Calculated properties

Formula & System & Functional & Remark & Result \\
\hline
low-cristobalite SiO$_{2}$(101) with 4.9 NH$_{2}$ per square nanometre & etch step (*O)2Si(OH)2 + H2O(g) → (*O)Si(OH)3 + *OH (H2O breaking the Si-O back bond; once the site has reacted with 1 H2O), 1.63 nm² supercell & r2SCAN+rVV10 & the surface is metastable, as it has a lower form & energy of the highest occupied state of the initial slab, referenced to vacuum -6.29 eV; E$_{LUMO}$ (slab, before reaction, vs. vacuum) -0.76 eV; difference in outward supercell dipole between the transition state and the starting surface (TS minus surface) -0.01 e Å \\
a-Si$_{3}$N$_{4}$ with coverages of 4.3 nm⁻² for F and 4.3 nm⁻² for NH & etch step (*N)2(*NH)SiF + HF(g) + NH3(g) → (*N)2SiF2···*NH2 + NH3(g) (HF adding across the Si-N back bond (to *NH), with NH3 as the proton's relay), Si centre, starting bond lengths Si–F 1.59 Å, Si–N 1.69, 1.80 and 1.84 Å, surface area per cell 1.16 nm² & r2SCAN+rVV10 & one patch of a glass that a learned potential made; one site of one small amorphous model; the surface is metastable, as it has a lower form & energy of the highest occupied state of the initial slab, referenced to vacuum -6.24 eV; E$_{LUMO}$ (slab, before reaction, vs. vacuum) -2.20 eV \\
bare silicon (100) surface with p(2×2) buckled dimers & reaction SiH(NMe2)3 → SiH(NMe2)2* + NMe2* (dissociative adsorption), 1.18 nm² surface cell & r2SCAN+rVV10 & its k-points omit Γ, so the gap may be too wide & energy of the slab's highest occupied state with respect to vacuum prior to reaction -5.35 eV; pre-reaction slab LUMO (vs. vacuum) -4.90 eV \\
Ge(110), with one H on each top Ge atom & etch step (*Ge)Ge(OH)3 + H2O(g) + NH3(g) → *GeH + Ge(OH)4(g) + NH3(g) (H2O breaking the last Ge-Ge back bond, with NH3 as the proton's relay; once the site has reacted with 2 H2O), 1.36 nm² cell & r2SCAN+rVV10 & its k-points omit Γ, so the gap may be too wide & energy of the highest occupied state of the initial slab, referenced to vacuum -4.88 eV; E$_{LUMO}$ (slab, before reaction, vs. vacuum) -3.16 eV \\